{"compound": "Ni1 Pd4", "system": "slab cut parallel to the (001) plane, ≈9-Å-thick layer, film plane {100} in the underlying cubic frame", "method": "r²SCAN", "near-Fermi-level density of states (DOS, window half-width ≈ 0.2 eV) [states/eV per atom]": 1.064, "spin polarisation of the electronic states near the Fermi level [%]": -46.64, "maximum local spin moment [μB]": 1.052}
{"compound": "Hf3 Mn4 Ta1 (110)", "space_group": "P4/mmm", "system": "4.4 Å slab", "method": "PBEsol", "net spin moment [μ_B/atom]": 0.80}
{"compound": "Nb3Au2", "space_group": "I4/mmm", "system": "Cu substituting for Au, 1 in 10", "method": "rev-vdW-DF2", "remark": "doubtful: it includes the strain energy of another functional's geometry", "ΔE_sub [eV]": 0.48}
{"compound": "Al1 Nb2 Pt9", "space_group": "P4/mmm", "system": "gold replacing platinum (Au_Pt) (site 3 of 4), 1 out of 18", "method": "r²SCAN", "near-Fermi-level density of states (DOS, window half-width ≈ 0.4 eV) [states/eV per atom]": 0.743}
{"compound": "Ge1 La1 O1 Rh1 (100)", "space_group": "P4/nmm", "system": "4.1 Å slab", "method": "GAM", "remark": "doubtful: it includes the strain energy of another functional's geometry", "specific surface energy [J/m²]": 0.90}
{"compound": "As2 Ba3 Cu2 O2 Sr1", "space_group": "Pm", "method": "PBEsol", "orientationally averaged effective hole mass (harmonic average) [mₑ]": 0.334, "G_Hill [GPa]": 29.91, "polycrystalline Young's modulus (Hill) [GPa]": 75.90, "highest phonon frequency at q = 0 for the cell used in the calculation [cm^-1]": 413.7, "ΔH_mix relative to Ba2CuAsO (P21/m) and Sr2CuAsO (P21/m) [meV atom⁻¹]": 13.08, "ν_VRH": 0.269}
{"compound": "In1 Pt1 Sr1 (001)", "space_group": "P213", "system": "14.0 Å slab", "method": "PET-OMat-S (machine-learned potential)", "specific surface energy [J/m²]": 0.64}
{"compound": "Al5 Ba2 Sn1 Sr3", "space_group": "P-6m2", "system": "zinc replacing aluminum (Zn_Al) (3-fold site), 1 out of 20", "method": "r2SCAN+SOC", "remark": "doubtful", "near-Fermi-level density of states (DOS, window half-width ≈ 0.4 eV) [states/eV per atom]": 0.345}
{"compound": "Se4 Ti5", "space_group": "I4/m", "system": "strontium replacing titanium (Sr_Ti) (12-fold site), 1 out of 15", "method": "r2SCAN+D3(BJ)", "near-Fermi-level density of states (DOS, window half-width ≈ 0.4 eV) [states/eV per atom]": 0.779}
{"compound": "Cu1 In1 Pd2 Sc4", "space_group": "R-3m", "system": "neutral scandium antisite on the copper site (Sc_Cu), calculated in a cell of 32 atoms", "method": "r2SCAN+SOC", "near-Fermi-level density of states (DOS, window half-width ≈ 0.4 eV) [states/eV per atom]": 0.783}
{"compound": "K2 Ni1 O2 (110)", "space_group": "I4/mmm", "system": "11.1 Å slab", "method": "HISS", "calculated energy gap [eV]": 4.85}
{"compound": "Co1 Mn1 Ni2 (100)", "space_group": "I4/mmm", "system": "5.2 Å slab", "method": "HSE06", "net spin moment [μ_B/atom]": 1.91}
{"compound": "Ac4CoCl5", "space_group": "Immm", "system": "(100) surface, 6.0 Å film", "method": "r2SCAN+rVV10", "specific surface energy [J/m²]": 0.66}
{"compound": "Co5 Nb4 Sb5", "space_group": "I-4", "system": "zirconium replacing niobium (Zr_Nb), 1 out of 8", "method": "HSE06", "remark": "doubtful: the k-mesh, or the interpolation on it, may be too coarse", "calculated largest E_g near the Fermi energy [eV]": 1.380}
{"compound": "Hg1 Te2 Zn1", "space_group": "P2", "system": "gallium replacing zinc (Ga_Zn) (site 2 of 2), 1 out of 6", "method": "PBEsol", "remark": "doubtful", "ΔE_sub [eV]": 0.73}
{"compound": "Ag1 B1 O2 (001)", "space_group": "C2/c", "system": "3.8 Å slab", "method": "r2SCAN+rVV10", "remark": "doubtful: it includes the strain energy of another functional's geometry", "specific surface energy [J/m²]": 0.69}